Simulation summary

DFT-PBEsol run on Ga3AlP3N (Pmm2, No. 25) finished: density of states within about 0.2 eV of the Fermi energy = 0.016 states/eV per atom
hybrid DFT (HSE06) run on LuGa4AlP6 (P3m1, No. 156) finished: calculated E_g^dir = 2.337 eV, hole effective mass m_h* harmonically averaged over directions = 0.343 m_e
rev-vdW-DF2 run on IrCu (I41/amd) finished: density of states within about 0.2 eV of the Fermi energy = 0.977 states/eV per atom, mean Fermi speed = 2.883 10⁵ m/s
optB88-vdW run on RuRh (Pmma, No. 51) finished: density of states within about 0.2 eV of the Fermi energy = 1.201 states/eV per atom, mean Fermi speed = 3.901 10⁵ m/s
hybrid DFT (HSE06) run on CsKRbLaI6 (R3, No. 146) finished: V/N = 56.1 A^3/atom
r²SCAN+SOC run on SrCuZn2Ga (Imm2, No. 44) finished: density of states within about 0.2 eV of the Fermi energy = 0.472 states/eV per atom
DFT (r2SCAN) run on WSn (P6/mmm), on the lattice of VSn finished: ρ_0λ along c = 8.241 10⁻¹⁶ Ω m²
r²SCAN+rVV10 run on Ag2MgSiTe4 (I-42m) finished: ΔH_f = -0.29 eV per atom
PBEsol+D3(BJ) run on InSnSb (P3m1, No. 156) finished: V/N = 26.7 A^3/atom
DFT-PBEsol run on Cd4ZnS4Se (R3m, No. 160), +2.4% (0001) biaxial strain (remark: doubtful) finished: one-third of the trace of the high-frequency dielectric tensor = 6.742, static refractive index n(0) averaged over directions = 2.597
hybrid DFT (HSE06) run on chalcopyrite-type CuPN2, -2.4% (110) biaxial strain finished: calculated E_g^dir = 3.612 eV
OFR2 run on HfZrTi4 (Immm, No. 71) finished: density of states within about 0.4 eV of the Fermi energy = 1.052 states/eV per atom